First-principles data

We ran DFT-PBEsol on the (110) surface of MgTb in Pm-3m (8.0 Å film) and found that its surface energy is 0.97 J/m2. When intermetallic HfRuPdGa(100) surface in #119 (slab thickness = 10.5 Å) is calculated with optB88-vdW (remark: doubtful: it includes the strain energy of another functional's geometry), the surface energy is 2.02 J/m2.